First-principles data

## an O vacancy near the interface of orthorhombic HfO2(100) on amorphous Al2O3, 2.1 Å into the orthorhombic HfO2 from interface 2, at a site bonded to 3 Hf
r2SCAN results
remark: one site in one model; shallow levels aren't counted
q_stable at EF = E_VBM of orthorhombic HfO₂: 2 e
q_stable at EF = E_CBM of orthorhombic HfO₂: -2 e

## interstitial H near the orthorhombic HfO₂(100)/amorphous SiO₂ interface, 3.5 Å into the orthorhombic HfO2 from interface 1, bonded to 1 O at charge +1, bonded to 3 Hf at charge -1
r2SCAN results
remark: one site in one model; shallow levels aren't counted
q_stable at EF = E_VBM of orthorhombic HfO₂: 1 e
q_stable at EF = E_CBM of orthorhombic HfO₂: -1 e